At the HSE06 on r²SCAN geometries level, an O atom (bonded to 3 Ga; 4.00 Å from the defect) at an O vacancy (charge 0; the missing O was bonded to 1 In and 2 Ga; nearest metals Ga at 1.6 Å, Ga at 2.1 Å, In at 2.2 Å, Ga at 3.0 Å and Ga at 3.3 Å) in indium gallium oxide (amorphous, 1 In per 5 Ga) (remark: such values missed their lab check; a learned potential made the glass) shows a ¹⁷O C_Q of 6.38 MHz. According to HSE06 on r²SCAN geometries, an O atom (bonded to 3 Ga; 3.73 Å from the defect) at an O vacancy holding one H (charge +1; as H on metal; the missing O was bonded to 2 Ga and 1 Zn; nearest metals Zn at 1.7 Å, Ga at 1.8 Å, Ga at 3.1 Å, Ga at 3.3 Å and Ga at 3.3 Å) in gallium zinc oxide (amorphous, 2 Ga per 1 Zn) (remark: such values missed their lab check; a learned potential made the glass) has a ¹⁷O C_Q of 4.17 MHz. According to LAK on r²SCAN geometries, an O atom (bonded to 1 In and 2 Ga; 2.96 Å from the defect) at an O vacancy holding two H (charge +2; as one H on metal and a hydroxyl; the missing O was bonded to 2 In and 1 Ga; nearest metals Ga at 1.9 Å, In at 2.3 Å, In at 2.4 Å, In at 3.4 Å and Ga at 3.5 Å) in indium gallium oxide (amorphous, 1 In per 2 Ga) (remark: such values missed their lab check; a learned potential made the glass; includes a lasting rearrangement of the glass) has a ¹⁷O C_Q of 5.25 MHz. At the HSE06 on r²SCAN geometries level, an O atom (bonded to 1 Ga and 2 Zn at 1.81 to 1.94 Å) in a-In–Ga–Zn–O with cation ratio In:Ga:Zn = 5:1:6 (quenched sample no. 6, free of defects) (remark: such values missed their lab check; a learned potential made the glass) shows a ¹⁷O C_Q of 4.07 MHz. According to HSE06 on r²SCAN geometries, an O atom (bonded to 4 In at 2.13 to 2.26 Å) in amorphous In-Ga oxide (In:Ga = 2:1) (defect-free, quenched sample 5) (remark: such values missed their lab check; a learned potential made the glass) has a ¹⁷O C_Q of 2.11 MHz. According to LAK on r²SCAN geometries, an O atom (bonded to 4 Zn; 2.59 Å from the defect) at an O vacancy holding two H (charge 0; as two H on metals; the missing O was bonded to 4 Zn; nearest metals Zn at 1.7 Å, Zn at 2.0 Å, Zn at 2.1 Å, Zn at 2.6 Å and In at 3.1 Å) in indium zinc oxide (amorphous, 1 In per 5 Zn) (remark: such values missed their lab check; a learned potential made the glass) has a ¹⁷O C_Q of 0.92 MHz. At the HSE06 on r²SCAN geometries level, an O atom (bonded to 2 Ga and 1 Zn; 3.00 Å from the defect) at an O vacancy (charge 0; the missing O was bonded to 2 In, 1 Ga and 1 Zn; nearest metals Zn at 1.4 Å, In at 1.8 Å, In at 2.3 Å, Ga at 2.7 Å and Ga at 3.8 Å) in amorphous In-Ga-Zn oxide (In:Ga:Zn = 2:3:1) (remark: such values missed their lab check; a learned potential made the glass) shows a ¹⁷O C_Q of 6.57 MHz. At the r²SCAN level, an O atom (bonded to 2 In and 2 Zn; 3.25 Å from the defect) at an O vacancy (charge +2; the missing O was bonded to 1 In, 1 Ga and 2 Zn; nearest metals Zn at 2.2 Å, Ga at 2.3 Å, Zn at 2.4 Å, In at 2.6 Å and Zn at 3.4 Å) in a-In–Ga–Zn–O with cation ratio In:Ga:Zn = 2:1:3 (remark: such values missed their lab check; a learned potential made the glass) shows a ¹⁷O C_Q of -2.42 MHz and a quadrupolar asymmetry parameter ηQ of 0.79. According to HSE06 on r²SCAN geometries, an O atom (neighbours Ga at 2.00 Å (which has 4 O), In at 2.15 Å (5 O), In at 2.24 Å (6 O), In at 2.39 Å (6 O); 2.19 Å from the defect) at an O vacancy (charge +2; the missing O was bonded to 1 In and 3 Ga; nearest metals Ga at 2.2 Å, Ga at 2.3 Å, Ga at 2.3 Å, In at 2.7 Å and Ga at 3.0 Å) in amorphous In-Ga oxide (In:Ga = 1:1) (remark: such values missed their lab check; a learned potential made the glass) has a ¹⁷O C_Q of -1.82 MHz and a quadrupolar asymmetry parameter ηQ of 0.65. According to LAK on r²SCAN geometries, an O atom (bonded to 3 Ga; 2.89 Å from the defect) at an O vacancy (charge +2; the missing O was bonded to 1 In, 2 Ga and 1 Zn; nearest metals Ga at 1.9 Å, Zn at 2.2 Å, In at 2.3 Å, Ga at 2.4 Å and Ga at 3.5 Å) in amorphous In-Ga-Zn oxide (In:Ga:Zn = 1:4:1) (remark: such values missed their lab check; a learned potential made the glass; includes a lasting rearrangement of the glass) has a ¹⁷O C_Q of 5.31 MHz. At the HSE06 on r²SCAN geometries level, an O atom (bonded to 2 In and 1 Ga; 3.33 Å from the defect) at interstitial H (charge -1; as H on metal; nearest metals Ga at 1.6 Å, In at 2.8 Å, In at 3.1 Å, In at 3.3 Å and Ga at 3.3 Å) in a-In–Ga–Zn–O with cation ratio In:Ga:Zn = 4:1:1 (remark: such values missed their lab check; a learned potential made the glass; usually not the lowest form at this charge) shows a ¹⁷O C_Q of 4.36 MHz. At the HSE06 on r²SCAN geometries level, an O atom (bonded to 4 In at 2.00 to 2.53 Å) in amorphous In2O3 (defect-free, quenched sample 6) (remark: such values missed their lab check; a learned potential made the glass) shows a ¹⁷O C_Q of 3.93 MHz. At the HSE06 on r²SCAN geometries level, an O atom (bonded to 1 In and 3 Zn; 3.84 Å from the defect) at an O vacancy with one H 3.4 Å away (charge -1; as H on metal; the missing O was bonded to 4 Zn; the metals nearest to the vacant site are In at 1.8 Å, Zn at 1.9 Å, Zn at 1.9 Å, Zn at 2.7 Å and Zn at 3.1 Å) in indium zinc oxide (amorphous, 1 In per 3 Zn) (remark: such values missed their lab check; a learned potential made the glass; it may ionize in a larger cell; metals trap two of the electrons, and in HSE06 such forms are almost never as stable as charge +1) shows a ¹⁷O C_Q of 3.12 MHz. At the HSE06 on r²SCAN geometries level, an O atom (bonded to 2 Ga and 1 Zn at 1.85 to 2.01 Å) in gallium zinc oxide (amorphous, 1 Ga per 1 Zn) (quenched sample no. 7, free of defects) (remark: such values missed their lab check; a learned potential made the glass; the sign means little, as η is near 1) shows a ¹⁷O C_Q of 4.79 MHz. According to LAK on r²SCAN geometries, an O atom (bonded to 2 In and 2 Zn; 3.59 Å from the defect) at an O vacancy holding one H (charge +1; as H on metal; the missing O was bonded to 3 In and 1 Zn; nearest metals Zn at 1.8 Å, In at 2.2 Å, In at 2.3 Å, In at 2.8 Å and In at 2.9 Å) in amorphous In-Zn oxide (In:Zn = 1:1) (remark: such values missed their lab check; a learned potential made the glass) has a ¹⁷O C_Q of 1.57 MHz. According to r²SCAN, an O atom (bonded to 4 In at 2.09 to 2.35 Å) (the lower in coupling of 2 such) in indium zinc oxide (amorphous, 2 In per 1 Zn) (quenched sample no. 7, free of defects) (remark: such values missed their lab check; a learned potential made the glass) has a ¹⁷O C_Q of -2.42 MHz and a quadrupolar asymmetry parameter ηQ of 0.70. At the r²SCAN level, an O atom (bonded to 3 Ga; 3.34 Å from the defect) at interstitial H (charge -1; as a hydroxyl; nearest metals Ga at 2.5 Å, Ga at 2.6 Å, Ga at 3.1 Å, Ga at 3.1 Å and Ga at 3.2 Å) in amorphous Ga2O3 (remark: such values missed their lab check; a learned potential made the glass; metals trap two of the electrons; includes a lasting rearrangement of the glass) shows a ¹⁷O C_Q of 6.45 MHz and a quadrupolar asymmetry parameter ηQ of 0.47. According to HSE06 on r²SCAN geometries, an O atom (bonded to 3 In; 3.87 Å from the defect) at interstitial H (charge +1; as a hydroxyl; nearest metals In at 2.7 Å, In at 2.7 Å, In at 2.9 Å, Zn at 3.1 Å and In at 3.1 Å) in a-In–Ga–Zn–O with cation ratio In:Ga:Zn = 10:1:1 (remark: such values missed their lab check; a learned potential made the glass) has a ¹⁷O C_Q of 5.41 MHz. According to LAK on r²SCAN geometries, an O atom (bonded to 3 Ga; 3.08 Å from the defect) at interstitial H (charge +1; as a hydroxyl; nearest metals Ga at 2.5 Å, Ga at 2.5 Å, Ga at 2.8 Å, Zn at 3.1 Å and Zn at 3.3 Å) in gallium zinc oxide (amorphous, 5 Ga per 1 Zn) (remark: such values missed their lab check; a learned potential made the glass) has a ¹⁷O C_Q of 4.87 MHz. According to HSE06 on r²SCAN geometries, an O atom (bonded to 2 In and 2 Zn; 3.92 Å from the defect) at an O vacancy (charge 0; the missing O was bonded to 5 Zn; nearest metals Zn at 1.7 Å, Zn at 1.8 Å, Zn at 2.0 Å, Zn at 2.1 Å and Zn at 2.5 Å) in indium zinc oxide (amorphous, 1 In per 2 Zn) (remark: such values missed their lab check; a learned potential made the glass; it may ionize in a larger cell; the sign means little, as η is near 1) has a ¹⁷O C_Q of 0.78 MHz. According to HSE06 on r²SCAN geometries, an O atom (bonded to 2 Ga and 2 Zn; to 2 Ga and 1 Zn without the defect; 3.18 Å from the defect) at an O vacancy (charge 0; the missing O was bonded to 4 Zn; nearest metals Zn at 1.6 Å, Zn at 1.7 Å, Zn at 1.8 Å, Zn at 1.8 Å and Ga at 3.5 Å) in amorphous In-Ga-Zn oxide (In:Ga:Zn = 1:1:4) (remark: such values missed their lab check; a learned potential made the glass) has a ¹⁷O C_Q of 4.33 MHz. At the r²SCAN level, an O atom (bonded to 1 Ga and 2 Zn; 2.87 Å from the defect) at an O vacancy holding two H (charge 0; as two H on metals; the missing O was bonded to 2 Ga and 1 Zn; nearest metals Zn at 1.7 Å, Ga at 2.3 Å, Ga at 2.3 Å, Zn at 3.4 Å and Ga at 3.4 Å) in gallium zinc oxide (amorphous, 1 Ga per 2 Zn) (remark: such values missed their lab check; a learned potential made the glass) shows a ¹⁷O C_Q of 5.48 MHz and a quadrupolar asymmetry parameter ηQ of 0.55. According to LAK on r²SCAN geometries, an O atom (bonded to 1 In and 2 Zn; 3.39 Å from the defect) at an O vacancy (charge 0; the missing O was bonded to 1 In and 2 Zn; nearest metals Zn at 1.6 Å, Zn at 1.6 Å, In at 2.1 Å, Zn at 2.8 Å and In at 3.0 Å) in a-In–Ga–Zn–O with cation ratio In:Ga:Zn = 1:1:2 (remark: such values missed their lab check; a learned potential made the glass) has a ¹⁷O C_Q of 4.54 MHz. At the LAK on r²SCAN geometries level, an O atom (bonded to 3 In and 1 Ga; 3.28 Å from the defect) at interstitial H (charge -1; as H on metal; nearest metals In at 1.9 Å, In at 2.0 Å, Zn at 2.7 Å, Ga at 2.9 Å and In at 3.4 Å) in a-In–Ga–Zn–O with cation ratio In:Ga:Zn = 3:1:1 (remark: such values missed their lab check; a learned potential made the glass; usually not the lowest form at this charge) shows a ¹⁷O C_Q of 3.60 MHz.